Calculated properties

compound, symmetry, case, theory, remark, result
Ti diffusion along the Σ11 (332)[11̄0] symmetric tilt grain boundary in fcc Al, -, -, RPBE, the same calculation in r2SCAN missed its lab check, Ti_Al–V_Al pair migration barrier along [11̄0] 1.05 eV; Ti_Al–V_Al pair migration barrier along [113̄] 1.49 eV; migration energy of the Ti interstitial or interstitialcy along [113̄] 1.50 eV
"hydroxylated monoclinic HfO2(-111), with 2.3 terminal OH and 2.3 bridging OH per nm²", -, "surface Hf atom (bonded to 6 O, and to F of the adsorbate; 1.6 Å below the adsorbate-free surface's top heavy atom; one of 2 alike) beside intact adsorbed TaF5, coverage 0.76 per nm²", HSE06 ΔSCF on r2SCAN+rVV10 geometries, "its lab check passed, but had no case like this; partly dissociated, with a bond stretched by over 18%; its calibration, in a metal, may not carry over; a bond of the surface opens; less sure for a transition metal in a compound", "Hf 4f7/2 core ionization energy (relative to the vacuum level of the surface with no adsorbate, calibrated using one experimental peak) 21.73 eV"
B4 ZnO, -, "Ag–Li complex (Ag_Zn–Liᵢ), charge +1, spin 1/2, about Cs symmetry, nucleus: Zn with 4 O at 1.95 to 1.99 Å, 2.97 Å from the atom with the most spin, mean of 2 alike", r2SCAN on HSE06 geometries, -, eQV_zz/h (⁶⁷Zn) -7.24 MHz; atomic spin population (Voronoi partitioning) 0.008 electrons
diffusion of the pair of substitutional B and a vacancy on Si sites along the coincidence interface of Si-terminated NiSi2(111) with Ti-terminated TiN(111), -, "periodic interface cell with 7:12 surface cells, 10.9° between the lattices, TiN strain -2.8% × -2.8%", RPBE, the same calculation in r2SCAN missed its lab check; an idealized interface; a path might leave an antisite behind, "migration barrier along [1̄01] 1.55 eV; migration barrier along [12̄1] 1.55 eV; minimum migration barrier over directions, relative to the bulk value 0.22 eV; migration barrier in the easiest direction minus the bulk's, plus the segregation energy -0.64 eV"
La₃Rh₄Ge₄, Immm, "r2SCAN-relaxed structure, a < b < c", r2SCAN + Boltzmann transport with a constant mean free path, this method missed its lab check; so anisotropic that a polycrystal's value can lie far from the mean, n_H(295 K) from the magnitude of the mean Hall coefficient 3.42 ×10²² cm⁻³; carrier Hall mobility normalised to a mean free path of 1 nm at 295 K 0.785 cm² V⁻¹ s⁻¹
bare Pt(111), -, "C atom (bonded to H, N and C, and to Pt of the surface; one of 2 alike) of intact adsorbed pyridine, coverage 0.94 per nm²", RPBE ΔSCF on r2SCAN+rVV10 geometries, "its lab check passed, but had no case like this", "C 1s BE (vs. E_F, one-point calibration to experiment) 284.91 eV"
"TiO₂:Zn,Ta (rutile, 2 Zn_Ti + 4 Ta_Ti in 12 f.u.)", -, "lowest arrangement found, stress-free, space group Cmmm, the ideal rutile cell's axes a ≤ b, single domain at 0 K and fixed strain", GGA-PBEsol, the same calculation in r2SCAN+rVV10 missed its lab check; undoped rutile TiO2 comes out much too soft, lowest principal static dielectric constant 108; median eigenvalue of the static permittivity tensor ε_s 184; highest principal value of the static permittivity tensor 195
gaseous BOBr, -, name: bromooxoboron, binary-encounter-Bethe (BEB) theory on Hartree-Fock orbitals with an ωB97M-V threshold, this method missed its lab check, maximum total ionisation cross section by electron impact 6.20 Å²
4H-SiC, P63mc, "P on Si's site next to Sc on Si's site, 4H polytype, charge +1, spin 1/2, on the quasi-cubic site of Si and the quasi-cubic site of Si, about C1 symmetry, nucleus: P with 4 C at 1.75 to 1.83 Å, part of the defect, 5.14 Å from the atom with the most spin", HSE, the isotropic part lacks core polarization, "isotropic hfcc a(³¹P) 1.37 MHz; anisotropic part of the ³¹P hyperfine tensor, (A∥ − a_iso)/2 0.31 MHz"
NH₃* dissociation to NH₂* + H* on PF₃/Mo(110) with 3.6 PF₃ species/nm², -, simulation cell of 1.12 nm² in the surface plane, r2SCAN+rVV10//rev-vdW-DF2, the same calculation in rev-vdW-DF2 missed its lab check on clean surfaces' barriers, "forward barrier E_a,fwd, referenced to the adsorbed reactant 0.93 eV; reverse E_a relative to isolated adsorbed products 1.53 eV; ΔE_TS relative to the clean surface (gas-phase reference for both) -0.21 eV"
lone Zr adatom at a square-microfaceted A step on Ag(111), -, -, transition-state theory on r2SCAN+rVV10, "this method missed its lab check on barriers; the adatom is metastable, as it's lower once it enters or rearranges the surface; functionals disagree on its spin", per-path rate constant for hopping along the foot of the step at 25 °C 1.1e+08 s⁻¹; per-path rate constant for hopping along the foot of the step at 100 °C 8.2e+08 s⁻¹; per-path rate constant for hopping along the foot of the step at 250 °C 8.1e+09 s⁻¹; per-path rate constant for hopping along the foot of the step at 400 °C 2.9e+10 s⁻¹
bare TiN(100) surface, -, "C atom (in C6H18N3Sn; bonded to 3 H and N; one of 6 alike) of the adsorbed product of the step Sn(NMe2)4 → Sn(NMe2)3* + NMe2*, 0.86 nm⁻² coverage", r2SCAN+rVV10, the product may have lower forms, shortest C–H bond 1.09 Å; longest C–H bond length 1.11 Å; r(C-N) 1.47 Å; height h above the top non-H atom of the adsorbate-free slab 2.7 Å
"Ge(111), with one H on each top Ge atom", -, "etch step I(g) → I (on its neighbour Ge), with the surface's Ge-Ge (the named bond) parted, which frees GeI3 (the first reaction of I• near the Ge-Ge back bond of (*Ge)GeI3), 1.25 nm² cell", RPBE//r2SCAN+rVV10, r2SCAN+rVV10 missed its lab check on barriers; a barrierless path may exist; a lower path may exist; another bond may react more easily; semilocal DFT tends to lower or remove radicals' barriers; without the halogen atom's spin-orbit coupling, energy of the TS referenced to the separated reactants 0.44 eV
amorphous phase of In-Ga-Zn-O with 5:1:6 cation stoichiometry, -, "O atom (bonded to 3 In at 2.09 to 2.23 Å), pristine structure from quench run 6", r2SCAN with semicore states, such values missed their lab check; a learned potential made the glass, ¹⁷O QCC (C_Q) 4.59 MHz
"F-adsorbed Rh(111) (θ = 24.1 F/nm², initially adsorbate-free surface)", -, "reaction 1/2 F2(g) → F(surface), lateral cell area of 0.75 nm²", rev-vdW-DF2//r2SCAN+rVV10, "r2SCAN+rVV10 missed its lab check; a rebuilt layer, which a real surface needn't reach; r2SCAN+rVV10's magnetism here may be an artefact", mean differential reaction energy over the range from zero to this coverage -2.10 eV; mean ΔE_rxn from 16.1 nm⁻² up to this coverage -1.93 eV
amorphous phase of In-Ga-Zn-O with 3:1:1 cation stoichiometry, -, "O atom (bonded to 1 In, 1 Ga and 1 Zn at 1.84 to 2.12 Å), pristine structure from quench run 6", LAK on r2SCAN geometries, such values missed their lab check; a learned potential made the glass, ¹⁷O QCC (C_Q) 4.36 MHz
TiAl, P4/mmm, "free-standing 1.14 nm diameter [110] nanowire, Al₉Ti₉ repeat unit of 18 atoms, indices of the 4-atom cell", RPBE on rescaled r2SCAN geometries, -, largest local magnetic moment on any atom 1.25 Bohr magnetons; minimum local magnetic moment (negative if antiparallel to the largest) -1.21 Bohr magnetons; net magnetic moment per 18-atom cell (sum of atomic moments) 2.26 Bohr magnetons
monolayer HfS2 on a polar monolayer of CuBiP2S6, -, "√3×√3 on 1×1 cells, rotated by 30°, the polar layer strained to fit, the polar layer's dipole towards HfS2, which lies on its side with the Cu", HSE06 on r2SCAN+rVV10 geometries, not checked against measurements, "valence band maximum relative to the vacuum above (at 0.47 of the way from Γ to M in the supercell's folded zone) -6.422 eV; fraction of the VBM probability density in layer 1 from the bottom 98 %; fraction of the VBM probability density in layer 2 from the bottom 2 %; E_C − E_vac,top at M (supercell folded Brillouin zone) -4.941 eV; share of the CBM partial charge density in layer 1 from the bottom 1 %; share of the CBM partial charge density in layer 2 from the bottom 99 %"
product complex of the gas-phase abstraction MoH2Cp2 + F → MoHCp2 + HF, -, spin-1/2 state, PBE0-D3(BJ)//ωB97X-D3(BJ), not checked against measurements, ΔH(298 K) relative to separated reactants -318.5 kJ/mol
a shorted capacitor of wurtzite AlN (0001) between Al(111) electrodes, -, "8 cation planes thick, fcc Al strained to fit the film, abrupt single-domain model, polarized from bottom to top, with one N vacancy in the layer of cation plane 5 from the bottom, one per 58 Å², neutral cell", RPBE on r2SCAN+rVV10 geometries, not checked against measurements; an electrode reconstructed, "formation energy of a vacancy with respect to N₂ at 0 K, without correction 4.78 eV"
SiBr₂ adsorbed on the Si-terminated NbSi₂(101̄2) surface precovered with 15.6 Si atoms/nm², -, simulation cell of 1.53 nm² in the surface plane, RPBE//rev-vdW-DF2, the same calculation in rev-vdW-DF2 missed its lab check on clean surfaces; the surface itself rearranges; an adsorbed state may be short-lived; the layer has a lower arrangement that the search missed; the layer is metastable, E_ad (negative = bound) -1.76 eV
bare Co(0001), -, "reaction Cl* + H* → HCl (ligand's removal by adsorbed hydrogen; following HCl → Cl* + H*), 0.84 nm² cell", r2SCAN+rVV10, -, "d(H–Cl) at the TS (bond formed) 1.30 Å; TS bond length r(H–Co), shortest of 3 bonds broken in the reaction 2.61 Å; length of the longest of 3 scissile H–Co bonds in the TS geometry 3.64 Å; TS bond length r(Cl–Co), shortest of 3 bonds broken in the reaction 2.81 Å; length of the longest of 3 scissile Cl–Co bonds in the TS geometry 3.84 Å; ν_i(TS), lower bound 204 cm-1"
α-Al2O3, R-3c, "Ga on Al's site next to La on Al's site, charge +2, spin 1, about C1 symmetry, nucleus: O with 4 Al at 1.85 to 2.00 Å, 2.51 Å from the atom with the most spin", HSE, -, ¹⁷O HFC principal value A_ii (lowest in magnitude) 0.83 MHz; principal component of A(¹⁷O) with the second-largest magnitude 0.88 MHz; oxygen-17 hyperfine interaction tensor eigenvalue farthest from zero -13.4 MHz; core correction A_1c to the ¹⁷O Fermi-contact hyperfine coupling 3.85 MHz
AlN (101̄0) face with all top aluminum sites singly occupied by OH and all top nitrogen sites singly occupied by hydrogen, -, "Cl atom (in Cl5Si2; bonded to Si; one of 5 alike) of the adsorbed product of the step O-H* + Si2Cl6 → O-Si(SiCl3)Cl2* + HCl (SiCl3 = trichlorosilyl), 1.08 nm⁻² coverage", PBEsol ΔSCF on r2SCAN+rVV10 geometries, "its lab check passed, but had no case like this; the surface is metastable, as it has a lower form; the product may have lower forms", "Cl 2p3/2 core ionization energy (relative to the vacuum level of the surface with no adsorbate, calibrated using one experimental peak) 204.74 eV"
iPrOH adsorbed on α-cristobalite SiO2(101) with 4.9 F per nm², -, associative (non-dissociative) adsorption at 0.61 nm⁻², r2SCAN+rVV10, -, "shortest O-H···O hydrogen bond length, from the adsorbate's H to the acceptor 2.26 Å; largest Δr(C–O) upon adsorption 0.011 Å"
antipolar orthorhombic (Pbca) HfO2 with Ba on 3.12% of the cation sites and Nb on 6.25% of the cation sites, -, "stress-free, one quasi-random Hf29Nb2BaO64 cell", r2SCAN+rVV10, -, effective CN of Nb 6.6; average bond distance of Nb to its bonded neighbors 2.048 Å; effective CN of Hf 6.8; average bond distance of Hf to its bonded neighbors 2.135 Å; effective CN of Ba 7.0; average bond distance of Ba to its bonded neighbors 2.490 Å
ZnSe (F-43m) with P on 3.12% of the Se sites (6.9×10²⁰ cm⁻³), -, "periodic array of neutral dopants, at the undoped r2SCAN lattice, site symmetry -43m", r²SCAN, not checked against measurements, ⟨d_NN⟩ around P 2.305 Å; P off-center displacement 0.00 Å; average bond length of the replaced host atom before doping 2.454 Å
bimolecular gas-phase insertion step GeH₂ + SiCl(CH₃)₃ → CH₃Si(CH₃)₂GeH₂Cl, -, -, PBE0-D3(BJ)//ωB97X-D3(BJ), -, ΔH_rxn at 298 K -149.9 kJ/mol
clean monoclinic ZrO₂(1̄11) slab, -, "C atom (bonded to 3 H and Al, and to Zr of the surface) of intact adsorbed AlMe2Cl, 0.75 nm⁻² coverage", r2SCAN ΔSCF on r2SCAN+rVV10 geometries, not checked against measurements, C 1s XPS chemical shift vs. gas-phase Al(CH3)2Cl (its C bonded to 3 H and Al) -1.34 eV; ΔE_IS(C 1s) vs. C bonded to 3 H and Al in gaseous AlMe2Cl 0.01 eV; final-state (screening) contribution to the C 1s core-level shift relative to C bonded to 3 H and Al in gaseous AlMe2Cl -1.35 eV
β-Si₃N₄, P6₃/m, "C–Mg complex (C_Si–Mg_Si), charge -1, spin 1/2, about C1 symmetry, nucleus: Si with 4 N at 1.68 to 1.75 Å, 3.25 Å from the atom with the most spin", PBEsol on HSE06 geometries, -, atomic spin population (Voronoi partitioning) 0.007 electrons
In-Zn-O in the amorphous phase (In:Zn at. ratio 1:5), -, "O atom (bonded to 2 In and 2 Zn; 2.96 Å from the defect) at interstitial H (charge +1; as a hydroxyl; nearest metals Zn at 2.2 Å, Zn at 2.3 Å, Zn at 2.4 Å, Zn at 2.5 Å and Zn at 2.6 Å)", r²SCAN, "not checked against measurements; a learned potential made the glass; without the cell's charged background, about 0.2 eV higher per unit of positive charge; with the core hole its sign may differ", initial-state contribution to the O 1s binding energy shift from the average over O atoms in the defect-free film 0.39 eV; initial-state O 1s core-level binding energy shift relative to the same atom in the defect-free structure 0.10 eV
the reactant complex of the gas-phase ligand exchange RuF5 + SiH3N(CH3)2 → Ru(N(CH3)2)F4 + SiH3F, -, quartet, PW6B95-D3(BJ)//ωB97X-D3(BJ), not checked against measurements, ΔH(298 K) relative to separated reactants -216.6 kJ/mol